PBE0-D3(BJ) run on gas-phase reaction YBr2 → YBr + Br finished: d_reactant(Y-Br), leaving ligand = 2.569 angstrom, Σ(Wiberg-Mayer bond orders) to the leaving ligand = 1.03, k_rel (relaxed force constant) of the bond undergoing dissociation = 164 N/m, QTAIM charge of the leaving ligand in the reactant = -0.72 e, ΔE_elec for dissociation into unrelaxed fragments = 447 kJ/mol